Computed values

Compound, System, Functional, Remark, Mean reaction energy per molecule [eV], Reaction energy of putting back the most weakly held molecule [eV]
amorphous HfO2 with 6.7 OH per nm², "full inhibitor layer of hexamethyldisilazane (bound by SiMe3(NHSiMe3) + H* → SiC3H9* + SiC3H11N), 1.19 nm² cell, 2.5 molecules per nm²", optB88-vdW//r2SCAN+rVV10, r2SCAN+rVV10 missed its lab check on layers' densities and losses; one patch of a glass that a learned potential made; this layer may not form, -0.80, -0.68
clean Ru(0001), "full inhibitor layer of FC6H4NH2 (bound by FC6H4NH2 → C6H5NF* + ½ H2), surface cell area 1.57 nm², 2.5 molecules nm⁻²", optB88-vdW//r2SCAN+rVV10, r2SCAN+rVV10 missed its lab check on layers' densities and losses, -1.71, -0.86
clean Mo(110), "full inhibitor layer of 1-octanethiol (bound by OctSH → C8H17S* + ½ H2), surface cell area 1.54 nm², 5.9 molecules nm⁻²", RPBE//r2SCAN+rVV10, r2SCAN+rVV10 missed its lab check on layers' densities and losses, -0.76, 0.42
clean W(110), "full inhibitor layer of trimethoxy(phenyl)silane (bound by SiPh(OMe)3 → SiC9H13O3* + ½ H2), surface cell area 1.48 nm², 1.3 molecules nm⁻²", rev-vdW-DF2//r2SCAN+rVV10, r2SCAN+rVV10 missed its lab check on layers' densities and losses; a molecule has in effect broken, -2.92, -2.48
clean Cu(111), "full inhibitor layer of hexamethyldisilazane (bound by SiMe3(NHSiMe3) → Si2C6H18N* + ½ H2), surface cell area 1.48 nm², 2.7 molecules nm⁻²", r2SCAN+rVV10, this method missed its lab check on layers' densities and losses; the full layer is unfavourable at 200 °C and 100 Pa; this layer may not form, -0.14, -0.26
amorphous SiO2 with 4.1 OH per nm², "full inhibitor layer of tris(dimethylamino)(methyl)silane (bound by SiMe(NMe2)3 + H* → SiC5H15N2* + C2H7N), 1.45 nm² cell, 1.4 molecules per nm²", optB88-vdW//r2SCAN+rVV10, r2SCAN+rVV10 missed its lab check on layers' densities and losses; one patch of a glass that a learned potential made; the slab has a lower form, -1.50, -1.48
"amorphous Si2N2O with 1.7 NH2, 3.4 OH and 3.4 NH per nm²", "full inhibitor layer of (dimethylamino)trimethylsilane (bound by SiMe3(NMe2) + H* → SiC3H9* + C2H7N), 1.18 nm² cell, 2.5 molecules per nm²", r2SCAN+rVV10, this method missed its lab check on layers' densities and losses; one patch of a glass that a learned potential made; the slab has a lower form, -0.77, -0.56
β-Si3N4(0001) with 6.0 OH and 6.0 NH per nm², "full inhibitor layer of (dimethylamino)trimethylsilane (bound by SiMe3(NMe2) + H* → SiC3H9* + C2H7N), 1.50 nm² cell, 2.0 molecules per nm²", r2SCAN+rVV10, this method missed its lab check on layers' densities and losses; the slab has a lower form, -1.03, -1.18
pristine TiN(100), "full inhibitor layer of butyltrihydroxysilane (bound by Si(nBu)(OH)3 → SiC4H11O3* + ½ H2), surface cell area 1.78 nm², 5.6 molecules nm⁻²", RPBE//r2SCAN+rVV10, r2SCAN+rVV10 missed its lab check on layers' densities and losses; its electronic state is in doubt, -0.50, 1.14
amorphous Al2O3 with 7.2 OH/nm², "full inhibitor layer of butyl(dimethylamino)dimethylsilane (bound by SiMe2(nBu)(NMe2) + H* → SiC6H15* + C2H7N), surface cell area 1.11 nm², 2.7 molecules nm⁻²", r2SCAN+rVV10, this method missed its lab check on layers' densities and losses; one patch of a glass that a learned potential made; the slab has a lower form, -1.20, -1.18